Simulation summary

Crystal, System, Method, Remark, Position of the +2/+1 charge transition level relative to the valence-band maximum of 4H-SiC [eV], Position of the +1/0 charge transition level relative to the valence-band maximum of 4H-SiC [eV]
Si vacancy near the interface of SiO2 on the (1-100) face of 4H-SiC, "1.1 Å from interface 2 inside the 4H-SiC, coordinated by 3 C and 1 O", HISS, one site in one model; the defect moves or rebonds away from this site; the same calculation in HSE06 missed its lab check, 1.55, 2.08